formula; space group; case; functional; remark; substitutional energy [eV]
rhombohedral ScAlO3; R32; N_O (next to 2 Al and 2 Sc), 1/24 substitution; PBE; -; 5.6
rhombohedral CoNiGeSi3; R3m; Pt_Ni, 1/4 substitution; r2SCAN; doubtful: it includes the strain energy of another functional's geometry; 0.0
rhombohedral LiAlS2; R3m; Sn_Al, 1/7 substitution; PET-OMat-S (machine-learned potential); -; 2.1
pyrochlore Pb2Ta2O7; -; N_O (4-fold site), 1/28 substitution; SevenNet-0 (machine-learned potential); -; 4.0
tetragonal WGeSi; I4mm; Ga_Ge, 1/9 substitution; PBEsol; -; -0.1
trigonal Mo4S7Se; P3m1; In_Mo (site 3 of 4), 1/16 substitution; PET-OMat-S+D3(BJ) (machine-learned potential); -; 4.6
trigonal Al2Cu; P-3m1; Ag_Cu, +2% biaxial strain in the (0001) plane (cubic {111}), 1 in 9 substituted; PBE+rVV10L; doubtful: it includes the strain energy of another functional's geometry; 0.3
trigonal In2NAs; P3m1; O_N, 1/9 substitution; PBE+D3; doubtful: it includes the strain energy of another functional's geometry; -2.4
C14 ZrAl2; -; Si_Al (site 1 of 2), 1/24 substitution; r2SCAN; -; 0.3
CGeSi6; P3m1; Al substituting for Ge, 1 in 4; PBEsol; doubtful: it includes the strain energy of another functional's geometry; 0.7
tetragonal CoNiSi4; P4/mmm; Ag_Ni, 1/4 substitution; MACE-MPA-0 (machine-learned potential); -; 3.5
orthorhombic YNbB4; Pmmm; Ta_Nb, 1/4 substitution; optB88-vdW; doubtful: it includes the strain energy of another functional's geometry; 0.0